Computed values

At the DFT (r2SCAN) level, NaC3O3N3H3Cl (space group P6_3/mmc, hexagonal) shows an electron effective mass in the ab plane of 2.3 m_e and an electron effective mass along [001] of 4.3 m_e.
At the r²SCAN shifted to the HSE06 gap level, SrPa2N4 (space group Cmcm) shows an index of refraction along a at a wavelength of 589 nm of 2.90, a RI at 589 nm (along b) of 2.86 and a nc(589 nm) of 2.84.
At the DFT (r2SCAN) level, Tl3Fe2S4 (space group Pnma, orthorhombic) shows a highest spin moment in any atom-centred sphere of 3.32 μ_B and an energy of the most stable non-altermagnetic spin configuration with respect to the most stable altermagnetic one of -5.1 meV per magnetic atom.
At the DFT (r2SCAN) level, Pd15PtIn4 (space group P4/mmm) shows an In 5p orbital occupancy per atom of 1.9 and a mean energy of the filled indium 5p states measured from the Fermi level of -3.63 eV.
According to r²SCAN with spin–orbit coupling, Fr3Cl2F (space group P-3m1) has a SOC-corrected r2SCAN band gap of 4.84 eV.
According to r²SCAN+rVV10, ordered YTe0.8S0.2 (space group I4/mmm, tetragonal) has an ε2 at 3 eV excluding the intraband (Drude) term of 3.1 and an ε2 at 5 eV excluding the intraband (Drude) term of 8.9.
At the DFT (r2SCAN) level, Fe2RhAl3 (space group P4/mmm, tetragonal) shows an absorption cross section per unit volume of a small sphere in water from 400 to 700 nm of 18 μm²/μm³ and an absorption cross section per unit volume of a small sphere in water from 700 to 1350 nm of 6.0 μm²/μm³.
At the DFT (r2SCAN) level, La3MnAl3Si2 (space group P-62m) shows a volume of 22.3 Å³ per atom.
According to DFT (r2SCAN), Ti6BiN (space group R-3m, rhombohedral) has an interband ε2 averaged over 800–2500 nm of 31.
At the DFT (r2SCAN) level, CaY2S3 (space group Immm, orthorhombic) shows an absorption cross section per unit volume of a small sphere in water from 400 to 700 nm of 48 μm²/μm³ and an absorption cross section per unit volume of a small sphere in water from 700 to 1350 nm of 7.4 μm²/μm³.
At the DFT (r2SCAN) level, NbV6Mo2 (space group C2/m, monoclinic) shows a modulus of hydrostatic compression of 188 GPa.
At the DFT (r2SCAN) level, YIr3Si2 (space group Imma, orthorhombic) shows a zz component of the Y electric-field-gradient tensor in its principal axis system of 3.25 ×10²¹ V/m², an EFG asymmetry parameter η at the Y site of 0.89, a zz component of the Si electric-field-gradient tensor in its principal axis system of -3.24 ×10²¹ V/m² and an EFG asymmetry parameter η at the Si site of 0.71.